Computed values

[r²SCAN+rVV10] a free-standing (110) film of 16 cation layers cut from monoclinic (P21/c) Hf0.5Zr0.5O2, Hf and Zr in alternate planes, bare (remark: not checked against measurements): mean M–(μ_2-O) bond distance on the face with the lower vacuum energy level = 1.99 Å, average Bader charge of 2-fold cation-coordinated oxygen at the lower-vacuum-level surface = -1.24 e, mean M–(μ_3-O) bond distance on the face with the lower vacuum energy level = 2.11 Å, average Bader charge of 3-fold cation-coordinated oxygen at the lower-vacuum-level surface = -1.31 e